Q: What does HSE06 give for monoclinic Ga4As3Sb in Pm?
A: The lattice parameter along the a axis is 6.728 Å, the b-axis length is 4.082 Å, the unit cell dimension c is 7.075 Å, the ρ_calc is 5.345 g cm⁻³, the average distance from each atom to its closest neighbor is 2.478 Å and the average distance from Ga to its 4 nearest neighbors is 2.509 Å.